DFT results

With LAK on r2SCAN geometries, we obtain for an O atom (bonded to 1 Ga and 2 Zn; 3.24 Å from the defect) at an O vacancy (charge 0; the missing O was bonded to 2 In and 1 Zn; nearest metals Zn at 1.7 Å, In at 1.8 Å, In at 2.2 Å, Zn at 2.7 Å and Zn at 3.1 Å) in InGaZnO4 in the amorphous phase (remark: such values missed their lab check; a learned potential made the glass) a ¹⁷O NMR quadrupolar coupling parameter C_Q of 4.77 MHz.